{"compound": "TiAs2O7", "space_group": "C2/c", "system": "O(i) defect", "method": "r2SCAN with HSE06 band edges", "unpaired electrons (charge +2)": 0.00, "unpaired electrons (charge +1)": 1, "unpaired electrons (charge 0)": 0.00, "unpaired electrons (charge -2)": 0.00}